Calculated properties

rhombohedral Ac2NbVO6 (R-3) | r2SCAN+U | electron effective mass 1.60 m_e